Formula	Symmetry	System	Method	Remark	Result
CH$_3$OH* → CH$_3$O* + H* on Ru(0001) at a MeCp precoverage of 1.9 nm⁻²	-	1.59 nm² surface supercell	harmonic transition-state theory on RPBE//rev-vdW-DF2	-	log10 of the forward rate constant in s⁻¹ (200 °C) 7.4; log10 of the forward rate constant in s⁻¹ (300 °C) 8.3; log10 of the forward rate constant in s⁻¹ (400 °C) 8.9; log10 of the backward rate constant in s⁻¹ (300 °C, per site at unit coverages) 3.8
O_i near the Al$_2$O$_3$/Al$_{0.25}$Ga$_{0.75}$N(0001) interface	-	4.8 Å into the Al0.25Ga0.75N from interface 1, the Ga face, (0001), of Al0.25Ga0.75N against Al2O3, bonded to 2 Al + 2 Ga at charge +2, bonded to 3 Al at charge -2	HSE06	one site in one model; the defect moves or rebonds away from this site	net spin moment (charge state -1) 1 μB; length of the O atom's shortest bond, to Al (charge state -1) 1.731 Å; intrinsic atomic orbital (IAO) charge of the O atom (charge state -1) -0.81 e; largest Hirshfeld spin of one atom, on N (charge state -1) 0.52 μB
an extra Ir atom in amorphous HfAl2O5	-	charge +2, Fermi level at mid-gap, mean over cells' lowest sites	DD-PBE0 on r2SCAN geometries	not checked against measurements; a learned potential made the glass; the glass settled further in some cells	solution energy (against a free Ir atom) -3.79 eV
clean Mo(110) surface	-	N atom (bonded to 3 C and Al) of intact adsorbed AlH3(NMe3), 0.89 nm⁻² coverage	RPBE ΔSCF on r2SCAN+rVV10 geometries	its lab check passed, but had no case like this; at best metastable, as a reacted form is lower; the hole is probably overscreened in this small cell	core-level N 1s binding energy (from the Fermi level, calibrated to one measured line) 402.12 eV
bare Ta(110)	-	Si atom (bonded to N and 3 C) of intact adsorbed SiMe3(NMe2), coverage 0.81 per nm²	RPBE ΔSCF on r2SCAN+rVV10 geometries	its lab check passed, but had no case like this	core-level Si 2p3/2 binding energy (from the Fermi level, calibrated to one measured line) 101.32 eV
elementary step MoP(PF$_3$)* → Mo(PF$_3$)* + P* on β-Mo$_2$N(001) (Mo/N termination)	-	-	optB88-vdW//rev-vdW-DF2	this method puts whole depositions too far uphill	reaction energy (each species adsorbed separately) 0.14 eV
sapphire (aluminum oxide)	-	defect pair of Y incorporated on the Al sublattice and C incorporated on the Al sublattice, charge -1, C1 symmetry, local vibrational mode: the highest of 2 found about its light atoms	r2SCAN	its lab check passed, but had no case like this; the structure may be metastable in r2SCAN	isotope shift of the harmonic wavenumber (¹³C in place of ¹²C at the defect's C) -28.0 cm-1; isotope shift of the harmonic wavenumber (¹⁸O in place of ¹⁶O at an O 1.46 Å from the defect's C) -6.6 cm-1
gaseous Cu(nacnac)(OH2)	-	name: aqua(N,N'-dimethyl-2,4-pentanediiminato)copper	G0W0@ωB97X-D3(BJ)//ωB97X-D3(BJ)	not checked against measurements	binding energy of occupied level 13 (counted from the highest, with levels of like energy grouped) 13.5 eV; binding energy of occupied level 14 (counted from the highest, with levels of like energy grouped) 14.0 eV; binding energy of occupied level 15 (counted from the highest, with levels of like energy grouped) 14.0 eV; binding energy of occupied level 16 (counted from the highest, with levels of like energy grouped) 14.2 eV; binding energy of occupied level 17 (counted from the highest, with levels of like energy grouped) 14.8 eV; binding energy of occupied level 18 (counted from the highest, with levels of like energy grouped) 15.4 eV
bare (0001)-oriented β-Si$_3$N$_4$ surface	-	F atom (bonded to C; one of 6 alike) of intact adsorbed hexafluoroacetylacetone (enol), 0.67 nm⁻² coverage	r2SCAN ΔSCF on r2SCAN+rVV10 geometries	not checked against measurements; the surface is metastable, as it has a lower form; at best metastable, as a reacted form is lower	core-level F 1s binding-energy shift (relative to F bonded to C in gaseous Hhfac, a mean over 6 such atoms) -0.98 eV; initial-state part of the F 1s shift (relative to F bonded to C in gaseous Hhfac, a mean over 6 such atoms) 0.15 eV; final-state (screening) part of the F 1s shift (relative to F bonded to C in gaseous Hhfac, a mean over 6 such atoms) -1.13 eV
aqueous oxidation of the Si-H bond of SiH(NH2)2-H (a cluster model of hydrogen-rich nitride or polysilazane) by peracetic acid	-	multistep oxidation in 1 M etchant with 3 extra explicit solvent waters	ωB97M-V/C-PCM//B3LYP-D4	this method missed its lab check; the change with temperature is unreliable; probably overstates the barrier, as another protonated group would leave first	log10 of the Eyring rate per bond in s⁻¹ (80 °C, 1 mol/L of etchant) 4.3
α-cristobalite SiO$_2$(101) slab bearing 4.9 single silanols (≡Si-OH) per square nanometer of surface	-	band of the Hf-Cl stretch of Cl bonded to Hf (the higher in wavenumber of 2 such; one mode per cell) at the reacting site after the step Si-O-H* + HfCl4 → Si-O-HfCl3* + HCl (earlier: SiCl4 binds at O-H and loses Cl as HCl, then H2O replaces the grafted group's Cl with OH, releasing HCl (three times)), 1.6 nm² supercell	PBEsol	the product may have lower forms	mean length of the stretching bonds 2.321 Å
wurtzite GaN	P63mc	F on N's site next to Fe on Ga's site, charge +1, spin 2, about Cs symmetry, nucleus: Ga with 4 N at 1.92 to 1.96 Å, 3.21 Å from the atom with the most spin, mean of 2 alike	r2SCAN on HSE06 geometries	the isotropic part lacks core polarization; in a test radical the isotropic part was over 25% off the all-electron value	isotropic ⁶⁹Ga hyperfine coupling a 14.7 MHz; axial ⁶⁹Ga hyperfine coupling b (A∥ = a + 2b) 1.24 MHz
clean Cu(100)	-	reaction MoCl5 → MoCl4* + Cl* (dissociative adsorption), surface cell area 1.01 nm²	r2SCAN+rVV10	not checked against measurements	adsorption energy before reaction (negative if bound) -4.45 eV; reaction energy (from the separated reactants to the product) -4.91 eV
amorphous In-Ga-Zn-O (In:Ga:Zn = 1:4:1)	-	Ga atom (bonded to 4 O at 1.80 to 1.91 Å), sample 6, generated by quenching, no defect introduced	HSE06 on r2SCAN geometries	such values missed their lab check; a learned potential made the glass; the sign means little, as η is near 1	quadrupole coupling C_Q of ⁷¹Ga 22.1 MHz
lone Fe ad-atom directly on AlN(10$\bar{1}$0), with no layer in between	-	-	transition-state theory on r2SCAN+rVV10	this method missed its lab check on barriers; a lower route may have been missed	rate per path of hopping in the easiest direction (25 °C) 6.3e+06 s⁻¹; rate per path of hopping in the easiest direction (100 °C) 8.4e+07 s⁻¹; rate per path of hopping in the easiest direction (250 °C) 1.6e+09 s⁻¹; rate per path of hopping in the easiest direction (400 °C) 8.4e+09 s⁻¹
baddeleyite-type hafnia	-	defect pair of the O vacancy and Lu incorporated on the Hf sublattice, charge 0, spin 1/2, on the O site with 3 Hf at a mean 2.08 Å, about C1 symmetry, nucleus: Lu with 6 O at 2.13 to 2.27 Å, part of the defect, 4.05 Å from the atom with the most spin	DD-PBE0 on HSE06 geometries	the isotropic part lacks core polarization	isotropic ¹⁷⁵Lu hyperfine coupling a 294 MHz; axial ¹⁷⁵Lu hyperfine coupling b (A∥ = a + 2b) 24.1 MHz